DFT results

rhombohedral FrLuS$_2$ (R$\bar{3}$m); PET-MAD-S 1.6+D3(BJ) (machine-learned potential); shear modulus (Hill average): 26.09 GPa; Young's modulus (Hill average): 65.81 GPa; Poisson's ratio (Hill average): 0.261; longitudinal speed of sound in a polycrystal: 3.446 km/s; transverse speed of sound in a polycrystal: 1.959 km/s; elastic Debye temperature: 213.0 K
trigonal Cd$_6$SSe$_5$ (P31m); DFT-PBEsol; shear modulus (Hill average): 15.24 GPa; Young's modulus (Hill average): 41.78 GPa; elastic constant C11: 75.13 GPa; elastic constant C12: 45.94 GPa; elastic constant C13: 39.02 GPa; elastic constant C33: 84.58 GPa
tetragonal Pt$_3$Ni$_2$Au (P4/mmm); MACE-MPA-0 (machine-learned potential); shear modulus (Hill average): 60.07 GPa; Young's modulus (Hill average): 164.3 GPa; elastic constant C11: 319.1 GPa; elastic constant C12: 133.7 GPa; elastic constant C13: 177.5 GPa; elastic constant C33: 250.2 GPa
monoclinic Ga$_6$In$_2$As$_7$Sb (Cm); PET-OMAD-S (machine-learned potential); shear modulus (Hill average): 30.87 GPa; Young's modulus (Hill average): 78.52 GPa; highest zone-centre vibration of the computed cell: 247.9 cm⁻¹; Poisson's ratio (Hill average): 0.272; Vickers hardness (empirical estimate): 4.662 GPa; longitudinal speed of sound in a polycrystal: 4.257 km/s
orthorhombic BaCaMg$_2$Bi$_4$ (Imma); SevenNet-0 (machine-learned potential); shear modulus (Hill average): 8.66 GPa; Young's modulus (Hill average): 23.24 GPa; highest zone-centre vibration of the computed cell: 202.9 cm⁻¹; energy of mixing from BaMgBi2 and CaMgBi2 in the P4/nmm structure: 6.824 meV/atom; Poisson's ratio (Hill average): 0.342; longitudinal speed of sound in a polycrystal: 2.337 km/s
CsSrCaO6I (R3); DFT-r2SCAN; shear modulus (Hill average): 27.82 GPa; Young's modulus (Hill average): 73.95 GPa; elastic constant C11: 118.2 GPa; elastic constant C12: 58.08 GPa; elastic constant C13: 47.95 GPa; elastic constant C33: 106.6 GPa
orthorhombic Zn$_3$STe$_2$ (Imm2); Stillinger-Weber (force field); shear modulus (Hill average): 31.93 GPa; Young's modulus (Hill average): 84.99 GPa; Poisson's ratio (Hill average): 0.331; longitudinal speed of sound in a polycrystal: 4.900 km/s; transverse speed of sound in a polycrystal: 2.464 km/s; elastic Debye temperature: 279.7 K
HfZrSn2S8 (C2/m); PET-MAD-S 1.6+D3(BJ) (machine-learned potential); shear modulus (Hill average): 27.86 GPa; Young's modulus (Hill average): 69.32 GPa; highest zone-centre vibration of the computed cell: 335.8 cm⁻¹; energy of mixing from ZrSnS4 and HfSnS4 in the Imma structure: -1.125 meV/atom; Poisson's ratio (Hill average): 0.244; longitudinal speed of sound in a polycrystal: 4.243 km/s
orthorhombic LaCeCuO$_4$ (Cmcm); MACE-MPA-0 (machine-learned potential); shear modulus (Hill average): 56.15 GPa; Young's modulus (Hill average): 147.9 GPa; highest zone-centre vibration of the computed cell: 478.4 cm⁻¹; Poisson's ratio (Hill average): 0.317; longitudinal speed of sound in a polycrystal: 5.516 km/s; transverse speed of sound in a polycrystal: 2.853 km/s
hexagonal MnFe$_6$Ge$_6$ (P6/mmm); MACE-MPA-0 (machine-learned potential); shear modulus (Hill average): 61.17 GPa; Young's modulus (Hill average): 157.5 GPa; elastic constant C11: 208.7 GPa; elastic constant C12: 82.56 GPa; elastic constant C13: 66.83 GPa; elastic constant C33: 262.9 GPa
rhombohedral NaLiPbGeCl$_6$ (R3); PET-OMAD-S (machine-learned potential); shear modulus (Hill average): 6.21 GPa; Young's modulus (Hill average): 16.22 GPa; elastic constant C11: 23.96 GPa; elastic constant C12: 13.26 GPa; elastic constant C13: 8.97 GPa; elastic constant C33: 17.60 GPa
rhombohedral Ca$_3$Lu$_4$O$_9$ (R3); SevenNet-l3i5 (machine-learned potential); shear modulus (Hill average): 52.61 GPa; Young's modulus (Hill average): 138.2 GPa; elastic constant C11: 215.3 GPa; elastic constant C12: 98.30 GPa; elastic constant C13: 59.13 GPa; elastic constant C33: 249.3 GPa
trigonal SrCaAu$_2$Ga$_2$ (P$\bar{3}$m1); PET-MAD-S 1.6 (machine-learned potential); shear modulus (Hill average): 20.83 GPa; Young's modulus (Hill average): 54.84 GPa; elastic constant C11: 120.7 GPa; elastic constant C12: 55.91 GPa; elastic constant C13: 46.68 GPa; elastic constant C33: 37.74 GPa
rhombohedral NiSnSb (R$\bar{3}$m); MACE-MPA-0 (machine-learned potential); shear modulus (Hill average): 16.34 GPa; Young's modulus (Hill average): 46.02 GPa; elastic constant C11: 105.3 GPa; elastic constant C12: 71.54 GPa; elastic constant C13: 75.19 GPa; elastic constant C33: 99.64 GPa
orthorhombic Ta$_2$Mo$_4$BC$_3$ (Amm2); PET-MAD-S 1.6 (machine-learned potential); shear modulus (Hill average): 106.4 GPa; Young's modulus (Hill average): 283.3 GPa; highest zone-centre vibration of the computed cell: 635.4 cm⁻¹; Poisson's ratio (Hill average): 0.331; longitudinal speed of sound in a polycrystal: 6.052 km/s; transverse speed of sound in a polycrystal: 3.039 km/s
rhombohedral Sr$_2$AuAl (R3m); PET-MAD-S 1.6 (machine-learned potential); shear modulus (Hill average): 15.95 GPa; Young's modulus (Hill average): 41.17 GPa; elastic constant C11: 59.18 GPa; elastic constant C12: 25.72 GPa; elastic constant C13: 20.63 GPa; elastic constant C33: 45.71 GPa